1. CeAsN (P4/nmm): r2SCAN V/N 19.6 Å³/atom
2. LiSnP (R3m): r2SCAN V/N 23.5 Å³/atom